First-principles data

Within PBEsol+DMFT, an ultrathin sheet of Zr$_{2}$WTiTe$_{8}$ (C2/m) (1L) is found to have a largest lasting moment of a d shell in the paramagnet of 0.098 μB, a largest instantaneous moment of a d shell of 1.550 μB and a mass enhancement of the quasiparticles of 1.022.
Substitutional iridium on the molybdenum site (site 2 of 2) in α-NiMoO$_{4}$ (1/4 substitution) was studied in HSE, where its theoretical widest gap near the Fermi level equals 1.601 eV, its theoretical gap between filled and empty levels equals 1.601 eV, its net spin moment of the cell equals 8.997 μB and its largest spin moment on one atom equals 1.736 μB. As measured, undoped NiMoO4 (C2/m) has a band gap of 2.2 eV.
Within r²SCAN, Sc substituting for Ti (site 1 of 2) in NbTi2Si3C6 (P3m1) (1 in 6) is found to have a lattice constant a of 3.217 Å, a lattice constant c of 16.16 Å, a mean distance from the doped site to its 4 nearest neighbours of 2.186 Å and a change in volume per atom of 1.180 %.
The (110) facet of Ta$_{2}$NbRu$_{2}$Cu (P4mm) (6.4-Å-thick slab) was studied in DFT-LDA (remark: doubtful: it includes the strain energy of another functional's geometry), where its surface energy equals 2.7 J/m².